We ran PET-OMat-S (machine-learned potential) on ordered Co3Al2.5Ga1.5 in No. 6 (Pm order with 75% unlike pairs) and found that its volume is 13.1 Å³ per atom.

We ran DFT-r2SCAN on YLu2TaO7 in No. 63 and found that its volume is 12.8 Å³ per atom.

We ran DFT (LDA) on Co2O3 (cobaltic oxide) in No. 206 and found that its volume is 8.3 Å³ per atom.

We ran TPSS on WAs in No. 109 and found that its volume is 16.2 Å³ per atom.